Simulation summary

r2SCAN predicts that an extra Ir atom in amorphous SiO2 of ordinary density, built by bond switching (charge 0, mean over cells) (remark: not checked against measurements; the glass is a bond-switching model) has an activation barrier for moving 10 Å from the ground-state site of 2.21 eV.

r²SCAN+rVV10 on r²SCAN geometries gives an extra Ti atom in FSG dielectric (SiOF) (7% F) (charge state q = 0, arithmetic mean over cells) (remark: not checked against measurements; the glass is a bond-switching model; charge or spin leaves the guest in some cells; a lower path may be missing) an activation barrier for moving 10 Å from the ground-state site of 2.21 eV.

HSE06 on r²SCAN geometries predicts that interstitial Mo in amorphous As2Se3 (charge state q = +1, arithmetic mean over cells) (remark: the same calculation in r2SCAN missed its lab check; a learned potential made the glass; a saddle is unconfirmed; the guest binds to a flaw of the glass in some cells; a lower path may be missing; an electronic state is unsure) has an activation barrier for moving 10 Å from the ground-state site of 2.91 eV.

PBEsol on r²SCAN geometries predicts that an interstitial Ag impurity in hydrogenated silicon nitride dielectric (amorphous SiN:H, [H] = 20 at.%) (charge state q = 0, arithmetic mean over cells) (remark: not checked against measurements; the glass is a bond-switching model; charge or spin leaves the guest in some cells; the glass settles at the lowest site, which raises the barrier) has an activation barrier for moving 10 Å from the ground-state site of 1.70 eV.

r2SCAN gives interstitial Mo in amorphous Al2SiO5 (charge state q = 0, arithmetic mean over cells) (remark: not checked against measurements; a learned potential made the glass; an electronic state is unsure; may be too low, as a lower state was found; a lower path may be missing) an activation barrier for moving 10 Å from the ground-state site of 2.27 eV.

r2SCAN predicts that an extra W atom in amorphous In2O3 (charge +6, mean over cells) (remark: not checked against measurements; a learned potential made the glass; a saddle is unconfirmed; a lower path may be missing) has an activation barrier for moving 10 Å from the ground-state site of 6.84 eV.

r2SCAN predicts that one additional Ni atom in an amorphous borosilicate network with four B atoms per 15 Si atoms (charge state q = 0, arithmetic mean over cells) (remark: not checked against measurements; the glass is a bond-switching model) has an activation barrier for moving 10 Å from the ground-state site of 1.17 eV.

PBEsol on r²SCAN geometries predicts that an interstitial Pt impurity in hydrogenated silicon nitride dielectric (amorphous SiN:H, [H] = 20 at.%) (charge state q = 0, arithmetic mean over cells) (remark: not checked against measurements; the glass is a bond-switching model) has an activation barrier for moving 10 Å from the ground-state site of 3.25 eV.